Simulation summary

| compound | space group | system | method | remark | result |
|---|---|---|---|---|---|
| WZr4TiN6 | P4mm | - | optB88-vdW | - | D(E) averaged from about 0.4 eV below to about 0.4 eV above EF 0.444 states/eV per atom |
| ZnAg3Zr4Bi4 | I4mm, No. 107 | - | DFT (r2SCAN) | - | D(E) averaged from about 0.4 eV below to about 0.4 eV above EF 0.736 states/eV per atom |
| VSi | P213 | - | DFT-PBEsol | - | D(E) averaged from about 0.4 eV below to about 0.4 eV above EF 0.594 states/eV per atom; max. Γ phonon freq. (computed cell) 474.0 1/cm |
| Hf3ZrTi2Au3Cu3 | Cmm2, No. 35 | uniaxial [001] strain of -1.2% | DFT (r2SCAN) | - | D(E) averaged from about 0.4 eV below to about 0.4 eV above EF 0.517 states/eV per atom; E_strain 1.035 meV/atom; uniaxial tensile stress (negative in compression) -1.510 GPa |
| MgTeSe4 | P2/c, No. 13 | - | LAK | - | D(E) averaged from about 0.4 eV below to about 0.4 eV above EF 0.374 states/eV per atom |
| WC-type VN | P-6m2, No. 187 | - | OFR2 | - | D(E) averaged from about 0.4 eV below to about 0.4 eV above EF 0.213 states/eV per atom |
| Nb4S3Se5 | P3m1, No. 156 | - | GFN1-xTB (tight binding) | doubtful: it relaxed to a cell whose proportions differ from the given one's by over 8% | D(E) averaged from about 0.4 eV below to about 0.4 eV above EF 1.113 states/eV per atom |
| rhombohedral perovskite LaNiO3 | - | - | hybrid DFT (HSE06) | - | D(E) averaged from about 0.4 eV below to about 0.4 eV above EF 0.082 states/eV per atom; spin polarization around the Fermi energy 100 %; maximum local spin moment 1.171 μB |
| InGaSb2 | P4/nmm, No. 129 | - | DFT-PBEsol | - | D(E) averaged from about 0.4 eV below to about 0.4 eV above EF 0.386 states/eV per atom |
| TaV2Ru3Co3Pt3 | P-1 | - | DFT (r2SCAN) | - | D(E) averaged from about 0.4 eV below to about 0.4 eV above EF 0.709 states/eV per atom; max. Γ phonon freq. (computed cell) 268.7 1/cm; enthalpy of mixing ΔH_mix from the Pmmm end members VRuCoPt and TaRuCoPt 11.95 meV/atom |
| AlIn2P3 | P6_322, No. 182 | - | vdW-DF3-opt2 | - | D(E) averaged from about 0.4 eV below to about 0.4 eV above EF 0.355 states/eV per atom |
| Cu3Au-type Pt3Sn | - | - | hybrid DFT (HSE06) | - | D(E) averaged from about 0.4 eV below to about 0.4 eV above EF 0.241 states/eV per atom |
| MgCd2Nd | Fm-3m, No. 225 | - | DFT (r2SCAN) | - | D(E) averaged from about 0.4 eV below to about 0.4 eV above EF 1.360 states/eV per atom; spin polarization around the Fermi energy 67.71 %; maximum local spin moment 3.474 μB; enthalpy of mixing ΔH_mix from the Fm-3m end members Mg3Nd and Cd3Nd -83.57 meV/atom |
| Al2InP3 | P6_322, No. 182 | (10-10)-plane biaxial strain: -1.2% | r2SCAN+rVV10 | - | D(E) averaged from about 0.4 eV below to about 0.4 eV above EF 0.265 states/eV per atom; E_strain 2.700 meV/atom; mean in-plane stress σ∥ (positive = tensile) -2.187 GPa |
| TiMo3S4Te4 | P3m1, No. 156 | - | HSE06+D3(BJ) | - | D(E) averaged from about 0.4 eV below to about 0.4 eV above EF 0.186 states/eV per atom; G_Hill 37.77 GPa; Hill-averaged Young's modulus 94.21 GPa; elastic constant C11 164.4 GPa; elastic constant C12 58.37 GPa; elastic constant C13 19.42 GPa |
| B5Al2P4As3 | R3m, No. 160 | - | hybrid DFT (HSE06) | - | D(E) averaged from about 0.4 eV below to about 0.4 eV above EF 0.065 states/eV per atom |
| Nb2VCuAu | I4mm, No. 107 | - | hybrid DFT (HSE06) | - | D(E) averaged from about 0.4 eV below to about 0.4 eV above EF 0.508 states/eV per atom; enthalpy of mixing ΔH_mix from the I4/mmm end members Nb2VAu2 and Nb2VCu2 -23.63 meV/atom |
| Sn3WS6Se2 | P3m1, No. 156 | - | optB86b-vdW | - | D(E) averaged from about 0.4 eV below to about 0.4 eV above EF 0.193 states/eV per atom |
| Hf3Ni2IrCu3Al3 | Imm2 | - | DFT (r2SCAN) | - | D(E) averaged from about 0.4 eV below to about 0.4 eV above EF 0.448 states/eV per atom; max. Γ phonon freq. (computed cell) 312.0 1/cm; enthalpy of mixing ΔH_mix from the F-43m end members HfIrCuAl and HfNiCuAl 6.331 meV/atom |
| K2PbBi2 | Ibam, No. 72 | - | DFT-PBEsol | - | D(E) averaged from about 0.4 eV below to about 0.4 eV above EF 0.563 states/eV per atom; max. Γ phonon freq. (computed cell) 129.3 1/cm |
| BaAu2GaGe | F222 | - | HSE12s | - | D(E) averaged from about 0.4 eV below to about 0.4 eV above EF 0.405 states/eV per atom |
| LiNi2As2 | Fmmm | - | DFT (LDA) | - | D(E) averaged from about 0.4 eV below to about 0.4 eV above EF 0.564 states/eV per atom |
| Nb4Se7S | P3m1, No. 156 | - | GFN1-xTB (tight binding) | doubtful: it relaxed to a cell whose proportions differ from the given one's by over 8% | D(E) averaged from about 0.4 eV below to about 0.4 eV above EF 1.047 states/eV per atom; max. Γ phonon freq. (computed cell) 342.3 1/cm; enthalpy of mixing ΔH_mix from the P-3m1 end members NbSe2 and NbS2 -34.58 meV/atom |
| Cu2SnTe3 | Cm, No. 8 | - | MS2 | - | D(E) averaged from about 0.4 eV below to about 0.4 eV above EF 0.184 states/eV per atom |